lithium aluminum nitride (Li$_3$AlN$_2$) (Ibam)
functional: r²SCAN
calculated density: 2.27 g/cc
formation energy ΔE$_{cp}$ relative to the most competing phases: 51 meV atom⁻¹
cohesive energy per atom: 3.93 eV per atom
experimental value: Li3AlN2 (antifluorite type, Ia-3): density = 2.33 g/cm³

I6 Mg2 Pb1 (R-3)
functional: vdW-DF-cx
enthalpy of formation: -0.92 eV per atom